Simulation summary

Sc2Al2SiC3O2 in P3m1, No. 156 / DFT-r2SCAN / volume 11.4 Å³ per atom
RhIr3Al4 in P4/mmm, No. 123 / DFT-PBEsol / phonon-limited resistivity at 300 K along the best direction 4.16 μΩ cm / ratio of the highest to the lowest resistivity by direction 1.12 / resistivity at 300 K of a square wire 8 nm wide 33.8 μΩ cm
KAuS in Cmcm, No. 63 / DFT-r2SCAN / formation energy -0.88 eV per atom
CaNb2O4 in Pbcm, No. 57, temperature: 300 / DFT-r2SCAN / lattice thermal conductivity in its best direction at 300 K by the Boltzmann equation in r2SCAN 33.33 W/(m K) / mean lattice thermal conductivity with one isotope of each element at 300 K by the Boltzmann equation in r2SCAN 25.52 W/(m K) / share of the heat-carrying phonons' scattering that is by four-phonon collisions at 300 K by the Boltzmann equation in r2SCAN 3 % / free path beyond which half of the heat is carried at 300 K by the Boltzmann equation in r2SCAN 61.3 nm
AcAu2In in Fm-3m, No. 225 / DFT-r2SCAN / density 12.13 g/cm³ / energy above competing phases 87 meV/atom / cohesive energy 3.90 eV/atom / states at Fermi level 0.51 per eV per atom
Cd8Te7Cl2 in Cm, No. 8 / r²SCAN+rVV10 / density 5.23 g/cm³ / energy above competing phases 60 meV/atom / cohesive energy 2.43 eV/atom
SrGa2 in I41/amd / DFT-r2SCAN / formation energy -0.56 eV per atom
LaCo2Ge2 in I4/mmm, No. 139 / DFT-PBEsol / density 8.07 g/cm³ / states at Fermi level 0.75 per eV per atom
LiLaGeS4 in P21, No. 4 / DFT-r2SCAN / density 3.28 g/cm³ / cohesive energy 4.45 eV/atom
Ba2SrHg2 in P4/mbm, No. 127 / r²SCAN+rVV10 / net magnetic moment 0.15 μB per atom
double perovskite Ba2YBiO6 / a calculation of effective masses (r²SCAN on HSE06's structure, without spin-orbit coupling) / hole mass in the lightest direction 2.18 mₑ / hole mass in the heaviest direction 2.18 mₑ / holes' distance to the next band at their edge 0.00 eV / electrons' least distance to the next band, among the states near their edge 2.16 eV / holes' least distance to the next band, among the states near their edge 0.00 eV
PdZn2Al in F-43m, No. 216 / DFT-PBEsol / net magnetic moment 0.00 μB per atom